Calculated properties

Within PBEsol + Landauer transport, Co at the Σ5 (310)[001] symmetric tilt grain boundary in fcc Ir (substituting for Ir, 1.07 solute atoms per nm²) (remark: the same calculation in r2SCAN missed its lab check on pure metals' clean boundaries; the solute hardly binds there; the solute's site lies off the boundary plane; what a magnetic solute adds depends strongly on the functional; the functionals differ on the solute's moment; may not be converged) is found to have an added area-specific resistance vs. the undoped boundary of 0.004 fΩ m², a RA of 0.788 fΩ m², a ⟨R⟩, average electron reflection probability of 61.9 % and a G/A (Landauer) of 0.7848 ×10¹⁵ S/m².
the W-decorated Σ3(112)/[1-10] STGB in fcc-Rh (substitutional (Rh replaced), solute loading 1.41 atoms per nm²) was studied in PBEsol + Landauer transport (remark: the same calculation in r2SCAN missed its lab check on pure metals' clean boundaries; the solute hardly binds there; the solute's site lies off the boundary plane; may not be converged), where its added area-specific resistance vs. the undoped boundary equals 0.045 fΩ m², its RA equals 0.430 fΩ m², its ⟨R⟩, average electron reflection probability equals 49.7 % and its G/A (Landauer) equals 1.154 ×10¹⁵ S/m².
Ta substituting for Si at the (113) twin boundary in C54 TiSi2 (2.79 solute atoms per nm², with a the shortest axis and c the longest) was studied in r2SCAN + Landauer transport (remark: this method missed its lab check on pure metals' clean boundaries; may not be converged), where its added area-specific resistance vs. the undoped boundary equals 0.12 fΩ m², its RA equals 1.79 fΩ m², its ⟨R⟩, average electron reflection probability equals 51.8 % and its G/A (Landauer) equals 0.2890 ×10¹⁵ S/m².
Within PBEsol + Landauer transport, the Ru-decorated Σ9 (114)[1-10] symmetric tilt grain boundary in bcc W (substitutional (W replaced), solute loading 2.35 atoms per nm²) (remark: the same calculation in r2SCAN missed its lab check on pure metals' clean boundaries; may not be converged) is found to have an added area-specific resistance vs. the undoped boundary of 0.12 fΩ m², a RA of 1.34 fΩ m², a ⟨R⟩, average electron reflection probability of 56.1 % and a G/A (Landauer) of 0.4178 ×10¹⁵ S/m².
Within LDA + Landauer transport, the Co-decorated Σ17 (410)[001] symmetric tilt GB in face-centred cubic Cu (substitutional (Cu replaced), solute loading 3.79 atoms per nm²) (remark: the same calculation in r2SCAN missed its lab check on pure metals' clean boundaries; the functionals differ widely on the added resistance; what a magnetic solute adds depends strongly on the functional; may not be converged) is found to have an added area-specific resistance vs. the undoped boundary of 0.257 fΩ m², a RA of 0.382 fΩ m², a ⟨R⟩, average electron reflection probability of 30.3 % and a G/A (Landauer) of 0.7935 ×10¹⁵ S/m².
Within r2SCAN + Landauer transport, Mg at the (11-22)[1-100] symmetric tilt boundary in hexagonal close-packed Ru (substitutional (Ru replaced), solute loading 1.06 atoms per nm²) (remark: this method missed its lab check on pure metals' clean boundaries; may not be converged) is found to have an added area-specific resistance vs. the undoped boundary of 0.095 fΩ m², a RA of 0.487 fΩ m², a ⟨R⟩, average electron reflection probability of 45.0 % and a G/A (Landauer) of 0.9246 ×10¹⁵ S/m².
Within PBEsol + Landauer transport, the Σ11 (113)[1-10] symmetric tilt grain boundary in L1₂ Al3Sc with Mn at the Sc site (number of solute atoms per unit GB area = 1.81 nm⁻²) (remark: the same calculation in r2SCAN missed its lab check on pure metals' clean boundaries; what a magnetic solute adds depends strongly on the functional; may not be converged) is found to have an added area-specific resistance vs. the undoped boundary of -0.030 fΩ m², a RA of 1.69 fΩ m², a ⟨R⟩, average electron reflection probability of 49.3 % and a G/A (Landauer) of 0.2919 ×10¹⁵ S/m².
Within r2SCAN + Landauer transport, the symmetric Σ17 (530)[001] tilt boundary in bcc Mo with Ti atoms at the interface (substitutional (Mo replaced), solute loading 1.15 atoms per nm²) (remark: this method missed its lab check on pure metals' clean boundaries; the solute hardly binds there; the solute's site lies off the boundary plane; may not be converged) is found to have an added area-specific resistance vs. the undoped boundary of 0.062 fΩ m², a RA of 0.923 fΩ m², a ⟨R⟩, average electron reflection probability of 52.5 % and a G/A (Landauer) of 0.5687 ×10¹⁵ S/m².
Mg on the Cu site at the (112)[1-10] symmetric tilt grain boundary of θ-CuAl2 (number of solute atoms per unit GB area = 1.21 nm⁻²) was studied in LAK + Landauer transport (remark: the same calculation in r2SCAN missed its lab check on pure metals' clean boundaries; may include another fault beside the boundary; a lower structure may exist; may not be converged), where its added area-specific resistance vs. the undoped boundary equals 0.005 fΩ m², its RA equals 0.618 fΩ m², its ⟨R⟩, average electron reflection probability equals 37.6 % and its G/A (Landauer) equals 0.6082 ×10¹⁵ S/m².